Crystal	Symmetry	Case	Theory	Remark	Result
HfO2	Pca21	interstitial K	DFT (r2SCAN)	this charge state isn't settled	Bader charge of the K atom (defect charge -5) 0.67 e
3R-MoS2	R3m	K on Mo's site	r2SCAN+rVV10	-	Bader charge of the K atom (defect charge 0) 0.68 e; Bader charge of the K atom (defect charge -2) 0.64 e; Bader charge of the K atom (defect charge -3) 0.62 e